Simulation summary

At the r2SCAN meta-GGA level, Am<sub>3</sub>CmZr<sub>4</sub>O<sub>14</sub> (R-3m) shows a mean Bader atomic volume of americium of 17.6 Å^3, a Bader basin volume averaged over Cm sites of 17.1 Å^3, a mean Bader atomic volume of zirconium of 10.1 Å^3 and a mean Bader atomic volume of oxygen of 13.8 Å^3. According to r2SCAN shifted to the HSE06 gap, NaSrHfSbO<sub>6</sub> (F-43m) has an energy at which direct absorption first reaches 10 per micrometre of 6.71 eV, a coefficient of direct absorption for 589 nm light of 0.00 per μm and a maximum theoretical PV efficiency for a 0.5-micrometer-thick absorber (direct absorption only) of 0.0 %. According to r2SCAN meta-GGA, RbNaZn<sub>3</sub>O<sub>4</sub> (Cm) has a formation energy per atom of -1.57 eV per atom. At the r2SCAN meta-GGA level, Sc<sub>2</sub>PtZn<sub>16</sub> (R3m) shows a Sc 3d partial density of states at the Fermi level per eV per Sc atom of 1.17, a Pt 5d partial density of states at the Fermi level per eV per Pt atom of 0.22 and a Zn 3d partial density of states at the Fermi level per eV per Zn atom of 0.008. According to r2SCAN+rVV10, Nb<sub>2</sub>Te<sub>3</sub> (C2/m) has a Nb 4d partial density of states at the Fermi level per eV per Nb atom of 0.68, a Te 5s partial density of states at the Fermi level per eV per Te atom of 0.011 and a Te 5p partial density of states at the Fermi level per eV per Te atom of 0.20. According to r2SCAN meta-GGA, Y<sub>8</sub>CTe<sub>4</sub>S<sub>3</sub> (R-3m) has a mean net atomic charge of Y from Bader analysis of 1.69 e, a mean net atomic charge of C from Bader analysis of -2.54 e, a mean net atomic charge of Te from Bader analysis of -1.42 e and a mean net atomic charge of S from Bader analysis of -1.76 e. At the r2SCAN meta-GGA level, Pt6InAs (P4/mmm) shows a mean net atomic charge of Pt from Bader analysis of -0.28 e, a mean net atomic charge of In from Bader analysis of 1.14 e and a mean net atomic charge of As from Bader analysis of 0.53 e. At the r2SCAN meta-GGA level, Sr<sub>2</sub>LaMg<sub>2</sub>In<sub>2</sub> (R-3m) shows an interband ε<sub>2</sub> at 0.5 eV of 27, an interband ε<sub>2</sub> at 0.75 eV of 36, an interband ε<sub>2</sub> at 1 eV of 36, an interband ε<sub>2</sub> at 1.25 eV of 27, an interband ε<sub>2</sub> at 1.5 eV of 20 and an interband ε<sub>2</sub> at 2 eV of 17. According to r2SCAN meta-GGA, La<sub>6</sub>AgGa<sub>2</sub> (Immm) has a density of states at the Fermi energy of 0.91 per eV per atom. According to r2SCAN meta-GGA, ZrRuPtIn (F-43m) has a Zr 4d electron count per atom (filled states) of 2.9, a band center ε_4d − E<sub>F</sub> of occupied Zr states of -3.26 eV, a Ru 4d electron count per atom (filled states) of 7.5, a band center ε_4d − E<sub>F</sub> of occupied Ru states of -2.30 eV, a Pt 5d electron count per atom (filled states) of 8.9 and a band center ε_5d − E<sub>F</sub> of occupied Pt states of -4.24 eV. At the r2SCAN+U level, CuSbF7 (Imma) shows a mean net atomic charge of Cu from Bader analysis of 1.51 e, a mean net atomic charge of Sb from Bader analysis of 3.40 e and a mean net atomic charge of F from Bader analysis of -0.70 e. According to r2SCAN meta-GGA, Fe<sub>3</sub>Al<sub>8</sub> (C2/c) has a shear modulus of 93.4 GPa, a tensile modulus of 220 GPa, a Poisson ratio (ν) of 0.18, a mass density of 4.27 g/cm3, a bulk modulus B of 113 GPa and a universal anisotropy index A^U of 0.09. At the r2SCAN meta-GGA level, Y<sub>3</sub>Mg<sub>2</sub>Pd<sub>3</sub>In (Amm2) shows an incompressibility of 82 GPa. According to r2SCAN+U, Sr<sub>3</sub>Fe<sub>2</sub>IrO<sub>9</sub> (P-3m1) has a single-crystal elastic constant C11 of 271 GPa, a single-crystal elastic constant C12 of 105 GPa, a single-crystal elastic constant C13 of 97.5 GPa, a single-crystal elastic constant C33 of 272 GPa, a single-crystal elastic constant C44 of 72.6 GPa and a single-crystal elastic constant C14 of 8.5 GPa. According to r2SCAN+rVV10, RbLiPtCl<sub>6</sub> (P312) has a hole effective mass in the ab plane of 8.7 m₀ and a m<sub>h</sub>* (∥ c) of 7.5 m₀. According to r2SCAN meta-GGA, Ca2RhPt3Sn4 (P-4m2) (remark: metallic, and in good metals electrons carry most of the heat) has a ratio of bulk modulus to shear modulus of 4.49, a longitudinal wave speed c<sub>L</sub> of 3.70 km/s, a shear wave velocity of 1.53 km/s, a Debye sound velocity v<sub>D</sub> of 1.74 km/s, a Debye temperature θ<sub>D</sub> of 185 K and a minimum lattice thermal conductivity κ<sub>min</sub> of 0.48 W/(m K).